crystal  symmetry  system  functional  remark  result
rutile-phase TiO2 containing 2 Al in place of Ti and 2 F in place of O per 8 formula units  -  lowest-energy config. found, stress = 0, SG Cm  DD-PBE0 on r2SCAN+rVV10 geometries  not checked against measurements  calculated VBM–CBM gap 3.90 eV
Cu at the coincidence interface of Ir(111) with Ta-terminated WC-type TaN(0001)  -  one solute atom per 1.02 nm², matched at 16:13 surface cells, rotated by 13.9°, TaN strained by 2.7% and 2.7%  DFT-r2SCAN  not checked against measurements; an idealized interface, with no sites tried inside the TaN; the host has moments that may be an artifact; the conductor would break within itself first  ΔE_seg (free surface) for a solute moving from a bulk Ir substitutional site onto the Ir fracture surface, negative if bound -0.42 eV
Al-substituting Cu at the [001] symmetric tilt Σ5 (310) grain boundary in CsCl-type RhAl  -  solute coverage of one atom per 0.84 nm²  DFT-r2SCAN  not checked against measurements  ΔE_seg for the lowest-energy segregation site, bulk RhAl substitutional reference (negative = attractive) -0.21 eV
reaction Ru(acac)2(CO)2(g) + 25 O3(g) → Ru(s) + 12 CO2(g) + 25 O2(g) + 7 H2O(g)  -  acac: acetylacetonate  CCSD(T) with measured sublimation enthalpies  -  reaction enthalpy ΔH at T = 298 K -92.56 eV
gas-phase reaction InMe(OH)2 → In(OH)2 + Me  -  -  a collision-limit estimate on ωB97M(2)//PBE0-D3(BJ)  not checked against measurements  common logarithm of an upper bound on the high-pressure-limit rate constant in s⁻¹ at 200 °C -11.7; common logarithm of an upper bound on the high-pressure-limit rate constant in s⁻¹ at 300 °C -6.6; common logarithm of an upper bound on the high-pressure-limit rate constant in s⁻¹ at 400 °C -3.0
amorphous SiO2 surface model (OH coverage = 4.1 nm⁻²)  -  band of the Si-O stretch of OH bonded to Si (mixed with the motion of the slab's own bonds; one mode per cell) at the reacting site after the step O-H* + (O)2HfCl2* → (O)3HfCl* + HCl (earlier: HfCl4 binds at O-H and loses Cl as HCl, then the grafted group loses Cl as HCl to another O-H), cell area 1.5 nm²  r2SCAN+rVV10  one small patch, and a learned potential made the glass; the product may have lower forms  average length of the stretching bonds 1.624 Å; longitudinal interatomic force constant (Cartesian IFC) of the bond 27.7 eV/Å²; share of the assigned vibration in the band 62 %
aqueous cleavage of the Si-Ge bond of Si(OSiH3)2(GeH3)-GeH3 (a cluster model of SiGe under its native oxide) by water  -  direct reaction in pure water with 3 more waters included explicitly, no intermediate adduct  r2SCAN-D4/SMD//B3LYP-D4  this method missed its lab check; ωB97M-V's barriers for Ge and SiGe are far above those from measured etch rates  activation free energy at 25 °C (largest rise from the reactants or any earlier minimum) 69.6 kJ mol⁻¹; lg(k/s⁻¹) per bond from Eyring theory in pure H2O at 25 °C 0.6
Mo(NH2)Br4* → MoBr4* + NH2* on the Mo/N-terminated β-Mo2N(001) surface  -  -  harmonic transition-state theory on RPBE//rev-vdW-DF2  -  log10(kf/s⁻¹) at 200 °C 3.2; log10(kf/s⁻¹) at 300 °C 4.9; log10(kf/s⁻¹) at 400 °C 6.1; log10 of the backward rate constant in site⁻¹ s⁻¹ at 300 °C and unit coverages 2.5
c-indium sesquioxide  -  F-N pair (F_O–N_O), q = 0, point group C1  DFT-r2SCAN  -  mean separation of the defect's nitrogen atom from 4 neighbouring indium atoms 2.137 Å; mean separation of the defect's fluorine atom from 3 neighbouring indium atoms 2.264 Å; net integrated spin magnetization 0 μ_B
amorphous TiO2 with 4.1 OH per nm²  -  reaction O-H* + Hf(NMe2)4 → O-Hf(NMe2)3* + HNMe2 (Hf(NMe2)4 = tetrakis(dimethylamido)hafnium) at a full inhibitor layer of acetylacetone (enol) (bound by Hacac + OH* → C5H7O2* + H2O; 2.0 per nm²), less one molecule per cell,, 1.46 nm² cell  r2SCAN+rVV10  not checked against measurements; one patch of a glass that a learned potential made  ΔE‡ relative to the separated reactants -1.29 eV; surface reaction barrier starting from the adsorbed state 0.48 eV; transition-state energy difference between the inhibited and uninhibited surfaces (inhibited − uninhibited, each at its best site) 0.90 eV; ΔE, separated reactants → adsorbed products -2.55 eV; net reaction energy with reactants and products at infinite separation -2.52 eV
gas-phase dissociative ionization e⁻ + MoO2MeCl → MoO2Me + Cl⁺ + 2 e⁻  -  -  CCSD(T)//ωB97X-D3(BJ)  not checked against measurements; some of this molecule's thresholds have a large triples correction  thermodynamic energy threshold E_thr at 0 K 17.45 eV
the reaction SiBrI* → SiI* + Br* on Si-terminated C49-TiSi2(021) (axes a < c < b)  -  -  RPBE//rev-vdW-DF2  the surface itself rearranges  ETS − EIS, with the adsorbed reactant as initial state 0.20 eV
amorphous In-Ga-Zn oxide (In:Ga:Zn = 10:1:1)  -  O atom (neighbours In at 2.13 Å (which has 5 O), In at 2.16 Å (5 O), In at 2.28 Å (6 O), In at 2.42 Å (5 O); 2.72 Å from the defect) at an O vacancy (charge 0; the missing O was bonded to 4 In; nearest metals In at 1.9 Å, In at 2.1 Å, In at 2.3 Å, In at 2.3 Å and In at 3.4 Å)  LAK on r2SCAN geometries  such values missed their lab check; a learned potential made the glass  electric quadrupole coupling constant C_Q of the O-17 nucleus 1.68 MHz; EFG asymmetry parameter η 0.81
step SiCH3(ad) + H(ad) → CH4(ad) + Si(ad) on the Si termination of PtSi(011) in the b < a < c cell setting  -  -  RPBE//rev-vdW-DF2  not checked against measurements  reaction energy with each species adsorbed separately 0.55 eV
θ-TaN(0001), with a full layer of NH in the places of the next N  -  reaction N-H* + HfCl4 → N-HfCl3* + HCl (first ligand exchange), 0.89 nm² surface cell  r2SCAN+rVV10  -  Bader charge on the reacting H atom in the transition state 0.41 e; Bader charge on the reacting Hf atom in the transition state 2.49 e; Bader charge on the reacting Cl atom in the transition state -0.55 e
a-Si2N2O  -  reaction Si-O + HBr → Si-Br + H-O of one molecule with one Si-O bond, one representative site, d(Si–O) = 1.6 Å, ∠Si–O–Si = 145°, attacked Si bound to 3 O + 1 N, leaving O to 2 Si  r2SCAN+rVV10  this method missed its lab check on reaction energies; a learned potential made the glass; other bonds change too; the attacked bond doesn't fully break  net reaction energy E_rxn (reference: molecule in vacuum and empty glass matrix, negative values favorable) 2.34 eV
gas-phase electron-impact dissociative ionization e + Co(CO)4 → Co(CO)3⁺ + CO + 2e  -  -  PBE0-D3(BJ)//ωB97X-D3(BJ)  not checked against measurements  thermodynamic energy threshold E_thr at 0 K 8.47 eV
β-trisilicon tetranitride  -  Si-H pair (Si_N–H_i), charge -1, spin 1/2, on the N site with 3 Si at a mean 1.74 Å, about C1 symmetry, nucleus: N with 3 Si at 1.72 to 1.77 Å, 3.63 Å from the atom with the most spin  DFT-HSE06  this charge is never the stable one  ¹⁴N Fermi contact hyperfine constant 12.7 MHz; dipolar hyperfine coupling T of ¹⁴N (A∥ = A_iso + 2T) 1.36 MHz; ¹⁴N quadrupole coupling constant e²qQ/h -2.23 MHz; EFG asymmetry parameter η 0.11; site spin magnetisation (Voronoi-cell integration) 0.032 electrons; l = 0 projected spin population in the atom's PAW sphere 0.004 electrons
In-Ga-Zn oxide (amorphous, 2:1:1 metal atomic ratio)  -  In atom (with a share of the trapped electrons; neighbours O at 2.11, 2.18, 2.20, 2.26 and 2.26 Å; nearest metal In at 2.87 Å; 1.86 Å from the defect) at an O vacancy (charge 0; the missing O was bonded to 3 In; nearest metals In at 1.7 Å, In at 1.9 Å, In at 2.3 Å, In at 3.1 Å and Ga at 3.3 Å)  HSE06 ΔSCF on r2SCAN geometries  not checked against measurements; a learned potential made the glass  ΔBE(In 3d) relative to the In mean in the defect-free film -0.71 eV
gas-phase oxidative-addition pathway from Ru(CH2CHCHCH2)(CO)2 + HI to RuH(CH2CHCHCH2)I(CO)2  -  -  ωB97X-D3(BJ)  a species has a lower, rearranged form; the path may end in a higher isomer of the product  Hirshfeld charge of the ruthenium atom in the product 0.28 e
wurtzite GaN with 4.17% Sr and 4.17% Ti on the cation sublattice  -  cell and ions relaxed to zero stress, single Ga44Sr2Ti2N48 SQS cell  DFT-HSE06  not checked against measurements  piezoelectrically stiffened longitudinal sound velocity along the c axis 7.76 km s⁻¹
wurtzite gallium(III) nitride  -  Mo in an interstitial position (Mo_i), M_tot = 2 μ_B at q = +2, M_tot = 1 μ_B at q = +1  DFT-r2SCAN  such values missed their lab check  Franck–Condon relaxation energy in charge state +2 after a vertical transition from charge state +1 0.66 eV; Huang–Rhys factor S for relaxation in charge state +2 from the geometry of charge state +1 34; effective vibrational quantum ħΩ at charge +2 along the generalized coordinate Q between charge states +2 and +1 16 meV; Franck–Condon relaxation energy in charge state +1 after a vertical transition from charge state +2 0.59 eV; Huang–Rhys factor S for relaxation in charge state +1 from the geometry of charge state +2 31; effective vibrational quantum ħΩ at charge +1 along the generalized coordinate Q between charge states +2 and +1 15 meV
gaseous InMe(PH3)  -  name: methyl(phosphine)indium  binary-encounter-Bethe (BEB) theory on Hartree-Fock orbitals with an ωB97M-V threshold  not checked against measurements  electron-impact total ionization cross section (TICS) at 8 eV 0.324 Å²; electron-impact total ionization cross section (TICS) at 10 eV 1.09 Å²; electron-impact total ionization cross section (TICS) at 12 eV 1.97 Å²; electron-impact total ionization cross section (TICS) at 15 eV 3.50 Å²; electron-impact total ionization cross section (TICS) at 20 eV 6.45 Å²; electron-impact total ionization cross section (TICS) at 30 eV 9.97 Å²
Si–O bond cleavage in SiH(OSiH3)2–OSiH3 (hydrogen silsesquioxane cluster model) by HF with H3O⁺ in aqueous solution  -  explicit solvation by 3 extra waters, 1 molar etchant in preassociated form, associative channel  LC-ωPBE-D3(BJ)/SMD//B3LYP-D4  this method missed its lab check  activation free energy at 25 °C (largest rise from the reactants or any earlier minimum) 78.2 kJ mol⁻¹; log10 of the Eyring rate constant per bond (s⁻¹) at 25 °C and 1 M preassociated etchant -0.9
gas-phase dissociative ionization e⁻ + GeCl2(OMe) → GeCl(OMe)⁺ + Cl + 2 e⁻  -  -  CCSD(T)//ωB97X-D3(BJ)  not checked against measurements  thermodynamic energy threshold E_thr at 0 K 11.51 eV
F-terminated amorphous Al2O3 (7.2 F nm⁻²)  -  surface O atom (bonded to 2 Al; 1.9 Å below the adsorbate-free surface's top heavy atom) beside intact adsorbed InMe3, surface concentration Γ = 0.90 nm⁻²  PBEsol ΔSCF on r2SCAN+rVV10 geometries  its lab check passed, but had no case like this; one small patch, and a learned potential made the glass; the surface is metastable, as it has a lower form; at best metastable, as a reacted form is lower; a bond of the surface opens  O 1s XPS binding energy referred to the vacuum level of the surface before adsorption and calibrated to a single measured peak 536.23 eV; EB(O 1s) − EB(substrate O 1s) -1.51 eV
the gas-phase oxidative addition Ru(CO)4 + Si2H6 → Ru(SiH3)2(CO)4  -  -  ωB97X-D3(BJ)  -  first reactant's Hirshfeld charge on ruthenium 0.13 e; length of the Si-Si bond of the second reactant that undergoes reaction 2.33 Å; second-reactant Si–Si Mayer bond order for the bond that reacts 0.95; Si Hirshfeld charge (reaction site, second reactant) 0.2 e
Zn-substituted wurtzite Al0.67Sc0.33N, 12.5% on cation sites, with 4.17% of N sites vacant to compensate  -  zero stress, single Al26Sc16Zn6N46 SQS, homogeneous polarization switching via the nonpolar h-BN-like phase  DFT (LDA)  not checked against measurements  barrier height for polarization switching 26.4 meV per formula unit; end-point energy difference of the switching path (final minus initial) at fixed dopant arrangement 21.5 meV per formula unit
molecule of N2 occupying an interstice in an amorphous oxide of Ga and Zn in the atomic ratio 1:5  -  next to a cavity, relaxed structure at charge 0: N2 molecule bound to Zn through one N at 2.45 Å, other N not metal-bound, EF at CBM, vs. N2(g)  HSE06 (relaxed in HSE06)  a learned potential made the glass; not checked against measurements; without dispersion; one site in one model  formation energy of the defect in the 0 charge state 0.57 eV
In-Ga-Zn oxide (amorphous, 1:3:2 metal atomic ratio)  -  Ga atom (bonded to 5 O; 3.99 Å from the defect) at interstitial H (charge -1; as H on metal; nearest metals Ga at 1.5 Å, Zn at 2.6 Å, Ga at 3.0 Å, Ga at 3.0 Å and Ga at 3.1 Å)  DFT-r2SCAN  such values missed their lab check; a learned potential made the glass; usually not the lowest form at this charge  C_Q(⁷¹Ga) -12.6 MHz; EFG asymmetry parameter η 0.11
a-InGaZnO4 model prepared by cooling at 3 K/ps  -  O atom (bonded to 2 In and 2 Zn; 3.61 Å from the defect) at interstitial H (charge +1; as a hydroxyl; nearest metals Ga at 2.4 Å, In at 2.6 Å, Zn at 2.7 Å, Zn at 2.7 Å and Ga at 2.9 Å)  HSE06 on r2SCAN geometries  such values missed their lab check; a learned potential made the glass  electric quadrupole coupling constant C_Q of the O-17 nucleus -3.07 MHz
4H-SiC  P63mc  N on C's site next to interstitial H, on the quasi-cubic site of C, net spin 0 μB at charge +2 and 1 μB at charge +1  HISS  it has rearranged away from the named sites; one charge is never the lowest (negative U); the pair isn't bound at some charges; one vibration describes it poorly; from an extrapolated curve; such values missed their lab check  Huang–Rhys factor S for relaxation in charge state +1 from the geometry of charge state +2 19